DFT results

compound & symmetry & case & method & remark & result \\
\hline
Ca$_2$AlSi & Amm2 & (010) facet, d$_{slab}$ = 6.6 Å & HSE & - & near-Fermi-level density of states (DOS, window half-width ≈ 0.2 eV) 0.428 states/eV per atom \\
aluminum antimonide & P4$_2$/mnm & (100) facet, d$_{slab}$ = 15.0 Å & HISS+SOC & doubtful: it includes the strain energy of another functional's geometry & E$_{surf}$ 0.57 J m-2 \\